Q: What does HSE06//r2SCAN+rVV10 give for Cl-terminated Si<sub>0.5</sub>Ge<sub>0.5</sub>(100)-(2×1) (one Cl per dimer atom) after adsorption of 19.6 O atoms/nm² (1.23 nm² cell) (remark: a rebuilt layer, which a real surface needn't reach; one random arrangement of the alloy; r2SCAN+rVV10 missed its lab check on level shifts)?
A: The highest occupied level of the slab's upper half (relative to vacuum) is -5.98 eV and the lowest unoccupied level of the slab's upper half (relative to vacuum) is -4.46 eV.

Task: estimate the transition-state theory on optB88-vdW//r2SCAN+rVV10 result for the reaction Mo(CO)6 → Mo(CO)5* + CO at a full inhibitor layer of trimethoxy(phenyl)silane (bound by SiPh(OMe)3 + H* → SiC8H11O2* + CH4O; 2.1 per nm²), less one molecule per cell, on amorphous SiO<sub>2</sub> with 4.1×10¹⁴ OH/cm² (1.45 nm² cell, gas at 10 Pa) (remark: not checked against measurements; one patch of a glass that a learned potential made; the reference layer relaxed to a lower form; the slab has a lower form; with estimated vibrations).
Answer: Arrhenius activation energy of the reaction from the adsorbed state (250 °C) 1.22 eV, log10 of the rate constant of the reaction from the adsorbed state in s⁻¹ (250 °C) 0.5, log10 of the reverse rate constant in s⁻¹ (250 °C) 8.1, log10 of the rate constant of desorption of the gaseous product in s⁻¹ (250 °C) 12.8 and log10 of the reaction probability per collision (250 °C) -7.8

Task: estimate the DFT-r2SCAN result for Si<sub>i</sub> migration in orthorhombic hafnia (space group Pca2<sub>1</sub>) (path: the lowest for long-range travel along one line, charge 0) (remark: a rival form or path lies close; not checked against measurements).
Answer: migration barrier at a hydrostatic volume change of -1.5% 1.627 eV, migration barrier at a hydrostatic volume change of +1.5% 1.209 eV, migration barrier at -2% biaxial strain in the (001) plane 1.589 eV, migration barrier at -1% strain under uniaxial stress along [100] 1.401 eV and migration barrier at +1% strain under uniaxial stress along [100] 1.416 eV

Task: estimate the DFT-PBEsol result for Th at the coincidence interface of Ir(111) with N-terminated wurtzite AlN(000-1) (one solute atom per 0.77 nm², matched at 4:3 surface cells, rotated by 30°, AlN strained by 1% and 1%) (remark: the same calculation in r2SCAN missed its lab check; an idealized interface, with no sites tried inside the AlN).
Answer: Rice-Wang change in the work of separation per solute atom (negative if embrittling) (solute on the Ir fracture surface) -2.40 eV

Task: estimate the PBEsol ΔSCF on r2SCAN+rVV10 geometries result for an N atom (bonded to 2 H and N; accepting an H bond from O) of intact adsorbed N2H4 on a-InGaZnO<sub>4</sub> with OH coverage of 6.9 nm⁻² (coverage 0.86 per nm²) (remark: its lab check passed, but had no case like this; one small patch, and a learned potential made the glass; the surface is metastable, as it has a lower form).
Answer: core-level N 1s binding energy (from the vacuum level of the adsorbate-free surface, calibrated to one measured line) 404.73 eV

Task: estimate the DFT-HSE06 result for Pt replacing one Pd atom in isolated 1L pentagonal PdSe<sub>2</sub>.
Answer: most stable charge with Fermi level in mid gap 0.00 e and only stable charge 0.00 e

Task: estimate the r2SCAN+rVV10 result for W on the Hf sublattice at the 180° domain boundary on (010) in polar orthorhombic HfO<sub>2</sub> (Pca2_1, No. 29) (with the tetragonal pattern reversed and the polar layers in register, which is locally Pbca, charge +2, defect at (0, 0, 0) of the non-polar parent's cell, one defect per 106 Å² of wall, wall moving with oxygen crossing the cation plane) (remark: not checked against measurements).
Answer: barrier for the same area of wall without the defect 1.570 eV

Q: What does DFT-r2SCAN give for a substitutional silicon impurity at the nitrogen site in hexagonal indium(III) nitride?
A: The distance from the Si atom to its nearest neighbour, N (charge +4) is 1.76 Å and the displacement of the Si atom from the lattice site (charge +4) is 3.09 Å.

Task: estimate the ωB97M-V//r2SCAN+rVV10 result for the reaction H* + H* → H2(g) (recombinative desorption; both atoms leave one Ge atom) with both atoms from the first of two neighbouring top atoms that aren't dimerised (GeH-H and GeH-H) on H/Ge(001)-(2×1) with ε∥ = −3.0% (2.41 nm² cell) (remark: not checked against measurements; includes a rearrangement after desorption).
Answer: desorption energy of the gaseous product -0.14 eV

Q: What does RPBE on rescaled r2SCAN geometries give for fluorine at an interstitial site in hexagonal tantalum mononitride (space group P-6m2) (most stable site, F next to 3 Ta and 6 N, F taken from F2 gas) (remark: not checked against measurements)?
A: The solution energy (without zero-point energy) is 1.53 eV and the solution energy (with zero-point energy from r2SCAN) is 1.62 eV.

Q: What does DFT-r2SCAN give for tetragonal (P42/nmc) HfO2 with La on 6.25% of the cation sites and Ta on 6.25% of the cation sites (clamped to the polar phase's (001) plane at -2% biaxial strain, in its own lowest orientation, one quasi-random Hf28La2Ta2O64 cell) (remark: not checked against measurements; the tetragonal cell is distorted, and is tetragonal only on average)?
A: The shortest edge of the pseudocubic cell is 4.968 Å, the middle edge of the pseudocubic cell is 5.168 Å and the longest edge of the pseudocubic cell is 5.355 Å.

Task: estimate the ωB97M-V//ωB97X-D3(BJ) result for gaseous Zr(OtBu)2⁻ (anion of: bis(tert-butoxo)zirconium).
Answer: ground-state spin multiplicity 2

Q: What does r2SCAN+rVV10 give for an unsupported (100) nanosheet comprising 6 cationic layers of orthorhombic Pca21-HfO<sub>2</sub> (polar axis c, 1×2 cell, bare, doped with 1 Al for Hf and 1 interstitial H per 51 Å² cell, dopants in the outermost cation layer) (remark: not checked against measurements; the doped film is only metastable)?
A: The solution energy (taking up corundum and H2O and giving off monoclinic HfO2) is -1.193 eV per Al and the change on doping in the vacuum-level step (face near the dopants minus far face) is -0.14 eV.

Task: estimate the rev-vdW-DF2 result for the Hacac/Mo(111) adsorption system (Hacac: acetylacetone (enol)) (remark: this method missed its lab check on binding energies).
Answer: harmonic free energy of adsorption at 10 Pa (200 °C) -1.06 eV, harmonic free energy of adsorption at 10 Pa (300 °C) -0.76 eV and harmonic free energy of adsorption at 10 Pa (400 °C) -0.45 eV

Q: What does DFT-r2SCAN give for LiNbO3 (space group R3c) (LiNbO3-type structure, in compression along [2-1-10], other stresses relaxed)?
A: The Young's modulus (at small strain) is 176 GPa.

Q: What does transition-state theory with Eckart tunneling on PBE0-D3(BJ)//ωB97X-D3(BJ) give for the gas-phase formation of Mo(NH<sub>2</sub>NH)Cl<sub>3</sub> and HCl from MoCl<sub>4</sub> and N<sub>2</sub>H<sub>4</sub> by protonolysis (remark: the same calculation in ωB97M-V missed its lab check on rates; overstated, as the saddle lies below the reactants)?
A: The log10 of the rate constant in cm³ molecule⁻¹ s⁻¹ (100 °C, high-pressure limit) is -11.1, the log10 of the rate constant in cm³ molecule⁻¹ s⁻¹ (200 °C, high-pressure limit) is -11.7, the log10 of the rate constant in cm³ molecule⁻¹ s⁻¹ (300 °C, high-pressure limit) is -12.1 and the log10 of the rate constant in cm³ molecule⁻¹ s⁻¹ (400 °C, high-pressure limit) is -12.3.